- monoclinic K2ZnCl4 [C2/m, No. 12]: SevenNet-0+D3(BJ) (machine-learned potential) ΔH_f -1.8 eV per atom
- tetragonal MgVCo4Ga2 [P4/mmm, No. 123]: r2SCAN ΔH_f -0.2 eV per atom
- tetragonal TaPt6Sb [P4/mmm, No. 123]: optB86b-vdW (remark: doubtful: it includes the strain energy of another functional's geometry) ΔH_f -0.4 eV per atom
- rhombohedral Re3ZrS4Te4 [R3m, No. 160]: HSE06 (remark: doubtful: it includes the strain energy of another functional's geometry) ΔH_f -0.6 eV per atom
- tetragonal Cu5Li4 [I4/mmm, No. 139]: PBEsol ΔH_f 0.0 eV per atom
- Mn2NbTe4 [C2/m]: PBEsol ΔH_f -0.2 eV per atom
- tetragonal VNi [P4/mmm, No. 123]: HSE06 (remark: doubtful: it includes the strain energy of another functional's geometry) ΔH_f -0.1 eV per atom
- tetragonal Hf3FeRh2 [P4/mmm, No. 123]: MS2 (remark: doubtful: it includes the strain energy of another functional's geometry) ΔH_f -0.7 eV per atom
- PtTeSe [P-3m1]: vdW-DF (remark: doubtful: it includes the strain energy of another functional's geometry) ΔH_f -0.1 eV per atom
- orthorhombic BaCd3O4 [Cmmm, No. 65]: r2SCAN ΔH_f -1.6 eV per atom
- hexagonal MgTiTe2 [P6_3/mmc, No. 194]: optB88-vdW ΔH_f -0.7 eV per atom
- CoGaAl2 [Cmcm]: PET-OMat-S (machine-learned potential) ΔH_f -0.3 eV per atom